First-principles data

Formula; Symmetry; System; Method; Remark; Result
monoclinic SrYAgSe3; #11; -; SevenNet-l3i5 (machine-learned potential); -; "VRH shear modulus G 21.40 GPa; aggregate Young's modulus Y (VRH) 55.46 GPa; Hill-averaged Poisson ratio 0.296; vL (polycrystal) 3.702 km/s; isotropic aggregate VS 1.994 km/s; Debye temperature from elastic constants 221.4 K"
tetragonal BaCrS2; #129; (100) facet, 4.5 Å thick film; GGA-PBEsol; -; "nearest-neighbor distance averaged over all atoms 2.495 angstrom; film thickness t from the outermost nuclear positions 2.543 angstrom; minimum interatomic distance 2.329 angstrom"
rhombohedral Ba2LaRuO6; #148; neutral Co_i defect, 30-atom cell, chemical potentials of the pure elements; r2SCAN+rVV10; "not the ground state; doubtful: it includes the strain energy of another functional's geometry"; formation energy E_f 2.38 eV
orthorhombic triuranium octaoxide (U3O8); #65; (100) facet, 6.9 Å thick film; GGA-PBEsol; -; magnetic moment 0.18 μ_B/atom